Calculated properties

Compound, Symmetry, Theory, Remark, Heat of formation [eV per atom]
lanthanum iron silicide (LaFe₂Si), #160, mBEEF, doubtful: it includes the strain energy of another functional's geometry, -0.25
Mo3Cr, P4/mmm, DFT-HSE06, doubtful: it includes the strain energy of another functional's geometry, 0.31
magnesium titanium carbide (MgTi₂C), #160, PET-OMAD-S (machine-learned potential), -, -0.53
Ni₉Ga₃BC₂, #164, DFT-r2SCAN, -, -0.12
Mg₂Cd₄S₂Te₃Se, #5, DFT (LDA), -, -0.62
Cu-Rh-Co-Pd compound CuRhCo₁₂Pd₂, #44, PET-OMat-S (machine-learned potential), -, 0.05
Ta-Mo compound Ta₂Mo₉, #2, DFT-HSE06, doubtful: it includes the strain energy of another functional's geometry, -0.11
Sr2IrBiO6, P-1, DFT-r2SCAN, not the ground state; doubtful, -1.89
Ta₄SnC₂P, #187, DFT-PBEsol, -, -0.66
indium gallium phosphide (InGa₅P₆), #25, DFT-r2SCAN, -, -0.49
ordered Cs₀.₅KNa₀.₅AuAs, #6, AM05, doubtful: it includes the strain energy of another functional's geometry, -0.47
ytterbium aluminum germanide (YbAl₂Ge₂), #164, DFT-HSE06, doubtful: it includes the strain energy of another functional's geometry, -0.43